Computed values

Q: What does rev-vdW-DF2//r2SCAN+rVV10 give for the reaction Mo(PhEt)2 → Mo(PhEt)* + PhEt (Mo(PhEt)2 = bis(ethylbenzene)molybdenum) on amorphous SiO2 with 4.1 OH per nm² (1.45 nm² cell) (remark: not checked against measurements; one patch of a glass that a learned potential made; the slab has a lower form)?
A: The reaction energy between isolated reactants and isolated products is 1.64 eV.

Task: estimate the RPBE//r2SCAN+rVV10 result for the reaction N-H* + N-Hf(NMe2)3* → (N)2Hf(NMe2)2* + HNMe2 (later ligand exchange; following N-H* + Hf(NMe2)4 → N-Hf(NMe2)3* + HNMe2; the grafted Hf is bonded to one NH and one NH2 of the surface) on (0001) surface of β-Si3N4 covered by 6.0 NH2 and 6.0 NH per nm² (periodic surface cell, 1.50 nm²) (remark: not checked against measurements).
Answer: energy of reaction to the separated products -0.06 eV, reaction energy to infinitely separated products (best site among those sampled) -0.48 eV, ΔEr to the adsorbed product state, prior to desorption 0.15 eV and energy required to desorb the gaseous product -0.21 eV